Calculated properties

Compound; Space group; System; Method; Remark; Result; experiment
Ca₂PdNiZn; Imm2; ε_biax = +3% in the (001) plane, all other strains zero; DFT (PBEsol); -; lowest optical phonon at the zone centre (negative if imaginary) 97.28 cm⁻¹; -
Ba4N2FI; R-3m; -; PBEsol0; -; volume 26 Å³/atom; -
LaYH₄; P4/nmm; superlattice, 2/2 stacking; SevenNet-l3i5 (machine-learned potential); -; energy of formation -0.6 eV/atom; -
La2AlGa; Amm2; -; MACE-MPA-0 (machine-learned potential); without LO-TO splitting; top optical phonon 208 cm-1; -
BaCaF₄; Cmcm; -; PET-MAD-S 1.6 (machine-learned potential); -; volume 19 Å³/atom; -
YAu₄CuGa₂; P4/mmm; -; HISS+SOC; -; computed band gap 0.0 eV; -
SrWS₄; I4₁/a; -; DFT (r2SCAN); -; energy of formation -1.2 eV/atom; -
MgCd3Te4; P3m1; -; TM; -; energy of formation -0.5 eV/atom; -
Ti₂PdNi₃Al₂; P4̄m2; -; MACE-MPA-0 (machine-learned potential); -; "elastic constant C44 83.95 GPa; Poisson's ratio (Hill average) 0.372; longitudinal speed of sound in a polycrystal 5.551 km/s; transverse speed of sound in a polycrystal 2.507 km/s; elastic Debye temperature 354.6 K"; -
Ta₃Ru₄Cu; Pmmm; -; SG4; -; volume 15 Å³/atom; -
MgAg₂SnS₄; I4̄; -; DFT (PBEsol); -; mean electron mass 0.14 m_e; -
Ga₃AlAsSbP₂; Pmm2; -; HISS+SOC; -; "highest zone-centre vibration of the computed cell 419.4 cm⁻¹; energy of mixing from Ga3AlAsSb3 and Ga3AlAsP3 in the Pmm2 structure 31.91 meV/atom"; -
Hg₄CdSeTe₄; R3m; shear strain of +1.2% between the [112̄0] and [0001] directions; DFT (PBEsol); -; "energy relative to the unstrained cell 0.175 meV/atom; shear stress 0.140 GPa"; -
potassium niobate; R3̄; -; DFT (r2SCAN); -; "lowest optical phonon at the zone centre (negative if imaginary) 116.8 cm⁻¹; mean electronic relative permittivity 3.588; long-wavelength refractive index (mean over directions) 1.894; birefringence (extraordinary less ordinary index) -0.322"; "KNbO3 (Amm2): electronic permittivity 4.69, refractive index 2.3; KNbO3 (orthorhombic, Amm2): size of the birefringence 0.1323 (single crystal, at 1064 nm)"
YSc₂AlO₆; R3; -; HSE06+BSE; -; "binding energy of the lowest direct exciton 0.959 eV; energy of the lowest bright exciton 5.292 eV; refractive index at 589 nm with excitons 2.048"; -
TiCuCoAl; F4̄3m; -; PET-OMat-S (machine-learned potential); -; "shear modulus (Hill average) 52.54 GPa; Young's modulus (Hill average) 141.6 GPa; elastic constant C11 188.4 GPa; elastic constant C12 138.4 GPa; elastic constant C44 85.99 GPa; Poisson's ratio (Hill average) 0.348"; -